DFT results

Calculations on the (111) surface of Co2TaGe [I4/mmm] with r2SCAN meta-GGA yield an electron work function of 4.2 eV.
Calculations on the Sc2Zr7N10(0001) surface [#166] with r2SCAN meta-GGA yield an electron work function of 6.3 eV.
Calculations on the La2Ir3Al9(0 1 0) surface [#63] with r2SCAN meta-GGA yield an electron work function of 3.2 eV.
With r2SCAN+rVV10, we obtain for the Ge3AsTe4(1 1 0) surface [#44] an electron work function of 4.1 eV.
With r2SCAN+rVV10, we obtain for the L12 LuPd3(1 1 1) surface an electron work function of 4.3 eV.
With r2SCAN meta-GGA, we obtain for the MnP-type PdSn(1 1 1) surface an electron work function of 4.5 eV.
With r2SCAN meta-GGA, we obtain for the Sc4WRu5(1 3 2) surface [#83] an electron work function of 3.6 eV.
Calculations on the Ti7Ni3Pt6N3(1 1 0) surface [#221] (treated as non-magnetic) with DFT (PBEsol) yield an electron work function of 4.3 eV.
Calculations on the TlBi2(21-31) surface [#191] with r2SCAN+rVV10 yield an electron work function of 3.9 eV.
Calculations on the (0001) surface of Ti3C [P-3m1] with DFT (PBEsol) yield an electron work function of 4.6 eV.
Calculations on the CaMgPd(1 1 2) surface [#62] with r2SCAN meta-GGA yield an electron work function of 3.4 eV.
With r2SCAN meta-GGA, we obtain for the Mg17Zn12(3 1 0) surface [#217] an electron work function of 3.8 eV.
With r2SCAN meta-GGA, we obtain for the Pd2Cu(1 0 5) surface [#139] an electron work function of 5.0 eV.
With r2SCAN+rVV10, we obtain for the Zn3SbTe2(1 0 0) surface [#44] an electron work function of 5.5 eV.
With r2SCAN meta-GGA, we obtain for the Na5Ta12N20(1 5 -3) surface [#12] an electron work function of 3.1 eV.
With DFT (PBEsol), we obtain for the Ce2MnN3(1 0 3) surface [#71] an electron work function of 3.7 eV.
Calculations on the ThSi(1 3 1) surface [#63] with r2SCAN meta-GGA yield an electron work function of 2.9 eV.
With r2SCAN meta-GGA, we obtain for the (001) surface of NiAl2O [P-4m2] an electron work function of 8.7 eV.
With DFT (PBEsol), we obtain for the Hf2N2Te(1 0 5) surface [#139] an electron work function of 4.7 eV.
With r2SCAN meta-GGA, we obtain for the ScMo2N4(0001) surface [#194] an electron work function of 7.1 eV.
With r2SCAN meta-GGA, we obtain for the LiScPt2(2 2 1) surface [#225] an electron work function of 4.0 eV.
With r2SCAN meta-GGA, we obtain for the VReSi4(1 0 0) surface [#65] an electron work function of 4.3 eV.
Calculations on the (101) surface of Hf2Ni3Si4 [Cmce] (no spin) with r2SCAN meta-GGA yield an electron work function of 4.5 eV.
Calculations on the (101) surface of TiAs2 [I4/mcm] with r2SCAN meta-GGA yield an electron work function of 4.8 eV.